low-density a-InGaZnO4 (ρ = 5.24 g/cm³), O atom (neighbours Ga at 1.78 Å (which has 2 O), Zn at 1.94 Å (4 O), Zn at 1.96 Å (4 O); 2.9 Å from the defect) at an O vacancy holding one H (charge 0; as H on metal; the missing O was bonded to 2 Ga and 1 Zn; nearest metals Ga at 1.7 Å, Ga at 1.8 Å, Zn at 3.1 Å, Zn at 3.4 Å and In at 3.8 Å)
functional: LAK on r2SCAN geometries
remark: not checked against measurements; a learned potential made the glass; this form is never the stable one in HSE06
isotropic ¹⁷O hyperfine coupling: -30.9 MHz
principal ¹⁷O hyperfine value (smallest in size): -16.3 MHz
principal ¹⁷O hyperfine value (middle in size): -16.9 MHz
principal ¹⁷O hyperfine value (largest in size): -59.5 MHz